Computed values

the gas-phase dissociative electron attachment e⁻ + MoCpMe2 → MoCpMe⁻ + CH3 was studied in PBE0-D3(BJ)//ωB97X-D3(BJ) (remark: not checked against measurements; a ground state's spin is unsure), where its thermodynamic energy threshold E_thr at 0 K equals 1.96 eV. Within r2SCAN-D4//ωB97X-D3(BJ), the gas-phase ion-pair formation e⁻ + SiHBrI → SiHBr⁺ + I⁻ + e⁻ (remark: not checked against measurements) is found to have a thermodynamic energy threshold E_thr at 0 K of 7.99 eV.